Crystal	Symmetry	Case	Theory	Result
Mn3Pd	#71	-	r²SCAN	ρ_calc 7.65 g/cm3; E_hull (compound itself excluded from the hull) 0 meV atom⁻¹; cohesive energy Ec 3.72 eV atom⁻¹; density of states at the Fermi level 0.43 per eV per atom
Co2InAlO6	#14	-	r2SCAN+U	ρ_calc 6.32 g/cm3; E_hull (compound itself excluded from the hull) 56 meV atom⁻¹
Sc3Se3S	#221	-	r2SCAN+rVV10	ρ_calc 4.47 g/cm3; E_hull (compound itself excluded from the hull) 105 meV atom⁻¹; cohesive energy Ec 5.35 eV atom⁻¹; density of states at the Fermi level 0.24 per eV per atom
BaFe2S4	#125	-	r²SCAN	ρ_calc 3.60 g/cm3; E_hull (compound itself excluded from the hull) -54 meV atom⁻¹; cohesive energy Ec 4.49 eV atom⁻¹
CuSc3O5	#194	-	r²SCAN	ρ_calc 4.65 g/cm3; E_hull (compound itself excluded from the hull) 336 meV atom⁻¹; cohesive energy Ec 6.32 eV atom⁻¹
Sr3MgGeP4	#7	-	r²SCAN	ρ_calc 3.46 g/cm3; E_hull (compound itself excluded from the hull) 67 meV atom⁻¹; cohesive energy Ec 3.73 eV atom⁻¹
Pt2Au2IrO5	Pmn21	no spin	r²SCAN	ρ_calc 13.99 g/cm3; cohesive energy Ec 4.43 eV atom⁻¹; density of states at the Fermi level 0.291 per eV per atom
MgIrAs2Se6	#4	-	r2SCAN+rVV10	ρ_calc 6.09 g/cm3; E_hull (compound itself excluded from the hull) 128 meV atom⁻¹; cohesive energy Ec 3.57 eV atom⁻¹